First-principles data

| compound | case | functional | remark | result |
|---|---|---|---|---|
| interstitial-type O defect near the boundary of non-crystalline HfO2 on non-crystalline InGaZnO4 | 3.8 Å into amorphous HfO2 from interface 1, bonded to 3 Hf at charge +2 and to 1 Ga + 2 Hf + 1 In at charge -2 | HSE06 | one site in one model; a metastable level; the defect moves or rebonds away from this site; this method missed its lab check; includes rebonding | E − E_V of amorphous InGaZnO4 for the vertical +1 → 0 transition 2.55 eV; E_rel (q: +1 → 0, after the vertical transition) 1.43 eV; ΔQ = (Σ m_i ΔR_i²)^½ between charge states +1 and 0 15.0 amu^½ Å |
| Ga_Si near the a-SiO2/a-InGaZnO4 interface (model 2) | at a depth of 2.8 Å in amorphous SiO2 from interface 1, 4-fold coordinated by O | HSE06 | one site in one model; a metastable level; this method missed its lab check | E − E_V of amorphous InGaZnO4 for the vertical 0 → -1 transition 2.64 eV; E_rel (q: 0 → -1, after the vertical transition) 1.99 eV; ΔQ = (Σ m_i ΔR_i²)^½ between charge states 0 and -1 6.1 amu^½ Å |